Calculated properties

With DFT (PBEsol), we obtain for intermetallic VMo in P4/nmm (2:2 superlattice) a density of states within about 0.4 eV of the Fermi level of 0.808 states/eV per atom, a shear modulus (Hill average) of 88.18 GPa, a Young's modulus (Hill average) of 235.6 GPa, a Drude plasma energy (mean over directions) of 7.453 eV, a Drude plasma energy (in the basal plane) of 7.548 eV and a Drude plasma energy (along c) of 7.258 eV.
Calculations on Ag2PbSe2Te in Cmc2_1 with DFT (PBEsol) yield a density of states within about 0.4 eV of the Fermi level of 0.519 states/eV per atom, a shear modulus (Hill average) of 8.45 GPa, a Young's modulus (Hill average) of 23.91 GPa, a Poisson's ratio (Hill average) of 0.415, a longitudinal speed of sound in a polycrystal of 2.968 km/s and a transverse speed of sound in a polycrystal of 1.130 km/s.
With DFT-LDA, we obtain for SrTaP2O8 in C2/m (biaxial ε_∥ = +1%, (001) plane) a density of states within about 0.4 eV of the Fermi level of 0.437 states/eV per atom.
Calculations on Ge3Bi2SeTe5 in R3m with DFT-LDA yield a density of states within about 0.4 eV of the Fermi level of 0.274 states/eV per atom.
Calculations on HfTiB4 in P6/mmm (1 + 1 superlattice) with HSEsol+SOC (remark: doubtful: the average over energy may be far from the value at the Fermi level itself, and can even change the other way) yield a density of states within about 0.4 eV of the Fermi level of 0.102 states/eV per atom.
With HSE06 hybrid DFT, we obtain for δ-WN a density of states within about 0.4 eV of the Fermi level of 0.378 states/eV per atom.
With r2SCAN meta-GGA, we obtain for intermetallic Mg3La2Ag in Pmm2 a density of states within about 0.4 eV of the Fermi level of 0.777 states/eV per atom.
Calculations on ScRh5 in Cmmm with TM yield a density of states within about 0.4 eV of the Fermi level of 1.162 states/eV per atom.
With r2SCAN+rVV10, we obtain for intermetallic Co2PtGa3 in P4/mmm a density of states within about 0.4 eV of the Fermi level of 0.350 states/eV per atom.
Calculations on Hf2SnS4Te2 in Cm with DFT-LDA yield a density of states within about 0.4 eV of the Fermi level of 0.242 states/eV per atom.
Calculations on Sc3SeS2 in Cmcm with r2SCAN meta-GGA yield a density of states within about 0.4 eV of the Fermi level of 0.606 states/eV per atom, a highest zone-centre vibration of the computed cell of 302.7 cm⁻¹ and an energy of mixing from ScS and ScSe in the P63/mmc structure of 10.31 meV/atom.
Calculations on intermetallic PtAu in P4/nmm (2:2 superlattice) with HSE06 hybrid DFT yield a density of states within about 0.4 eV of the Fermi level of 0.611 states/eV per atom.
Calculations on La2AlZn in Cmmm with r2SCAN+D4+SOC yield a density of states within about 0.4 eV of the Fermi level of 0.761 states/eV per atom.
With DFT-LDA, we obtain for HfSnPt3Se10 in P3m1 (at 1.5 GPa) a density of states within about 0.4 eV of the Fermi level of 0.217 states/eV per atom.
Calculations on SiC2As4 in Pn-3m with DFT (PBEsol) yield a density of states within about 0.4 eV of the Fermi level of 0.764 states/eV per atom.
Calculations on Cd4Cu4As3P in I4mm with r2SCAN meta-GGA yield a density of states within about 0.4 eV of the Fermi level of 0.244 states/eV per atom.